First-principles data

- PtBa2Si (R3m), neutral Si monovacancy (V_Si), 28-atom supercell: PBEsol density of states within about 0.4 eV of the Fermi energy 0.804 states/eV per atom
- Co4Rh3 (R3m), Ru on the Co site (Ru_Co) (site 3 of 4), doped with 6.25% ruthenium: r²SCAN+rVV10 density of states within about 0.4 eV of the Fermi energy 1.035 states/eV per atom, spin polarization ratio near the Fermi energy -35.94 %, net spin magnetisation per cell 37.92 μ_B, largest local spin magnetic moment μ_spin 2.162 μ_B
- PdPt6Ca3B2 (C2/m): HSE06 density of states within about 0.4 eV of the Fermi energy 0.187 states/eV per atom
- Hf2TaS4Te2 (P3m1), Se substituting for Te (next to 3 Ta), 1 in 8: rVV10 density of states within about 0.4 eV of the Fermi energy 0.385 states/eV per atom
- Rh2RuZr (P4/mmm): PBEsol density of states within about 0.4 eV of the Fermi energy 0.996 states/eV per atom
- Ba2Ir3O9 (I23): LDA density of states within about 0.4 eV of the Fermi energy 0.543 states/eV per atom
- Co8Rh (I4/mmm), neutral Co monovacancy (V_Co) (next to 10 Co and 2 Rh), 27-atom supercell: r²SCAN density of states within about 0.4 eV of the Fermi energy 0.772 states/eV per atom, spin polarization ratio near the Fermi energy -60.76 %, net spin magnetisation per cell 45.76 μ_B, largest local spin magnetic moment μ_spin 2.033 μ_B
- Zn4Cu3Ti (P4/mmm), Pd on the Cu site (Pd_Cu) (site 3 of 3), 1 of 12 replaced: optB86b-vdW density of states within about 0.4 eV of the Fermi energy 0.524 states/eV per atom
- TiNiSb (F-43m), Bi substituting for Sb, 1 in 8: r²SCAN density of states within about 0.4 eV of the Fermi energy 1.144 states/eV per atom
- Mo2W3Ta3 (Amm2), Nb on the Ta site (Nb_Ta) (next to 2 Mo, 2 Ta and 4 W), 1 of 12 replaced: r²SCAN density of states within about 0.4 eV of the Fermi energy 0.568 states/eV per atom
- Au4Ti (C2/m), Ga on the Au site (Ga_Au), 1 of 24 replaced: HSE06 density of states within about 0.4 eV of the Fermi energy 0.480 states/eV per atom
- IrNb2Si2 (C2/m), neutral H at an interstitial site (H_i), 30-atom supercell: optB88-vdW density of states within about 0.4 eV of the Fermi energy 0.482 states/eV per atom
- Ir9Nb2Hf (P-3m1): LDA density of states within about 0.4 eV of the Fermi energy 0.481 states/eV per atom
- Sn8La2Mg (Cmmm), Sb on the Sn site (Sb_Sn) (site 2 of 3), 1 of 24 replaced: PBEsol density of states within about 0.4 eV of the Fermi energy 0.543 states/eV per atom
- trirutile V2WO6, Sn on the vanadium site (Sn_V), 1 of 8 replaced: LDA density of states within about 0.4 eV of the Fermi energy 0.536 states/eV per atom, spin polarization ratio near the Fermi energy 53.64 %, net spin magnetisation per cell 14.15 μ_B, largest local spin magnetic moment μ_spin 1.732 μ_B
- Sr3PdSn3Bi2 (P31m), neutral Sr vacancy, 27-atom cell: HSE06 density of states within about 0.4 eV of the Fermi energy 0.372 states/eV per atom
- Pt4Pd5Ge4 (P-1), neutral Pt vacancy, 26-atom cell: MS2 density of states within about 0.4 eV of the Fermi energy 0.348 states/eV per atom
- PtAu4Ag (Cmc21), neutral Ag vacancy, 36-atom cell: r²SCAN density of states within about 0.4 eV of the Fermi energy 0.340 states/eV per atom
- Al12Si (Im-3): r²SCAN+D3(BJ) (remark: doubtful) density of states within about 0.4 eV of the Fermi energy 0.404 states/eV per atom
- WAu9Sn2 (R3), far pair: HSE06 density of states within about 0.4 eV of the Fermi energy 0.398 states/eV per atom
- AgRh2Se4 (I4_1/amd): rev-vdW-DF2 density of states within about 0.4 eV of the Fermi energy 0.503 states/eV per atom
- Mo4Co4GeSi3 (C2): MS-B86bl density of states within about 0.4 eV of the Fermi energy 0.648 states/eV per atom
- Mn3AlTe6 (P1): BEEF-vdW density of states within about 0.4 eV of the Fermi energy 0.586 states/eV per atom, spin polarization ratio near the Fermi energy -5.95 %, largest local spin magnetic moment μ_spin 3.491 μ_B
- Ga2PAs (P4/mmm): WC density of states within about 0.4 eV of the Fermi energy 0.484 states/eV per atom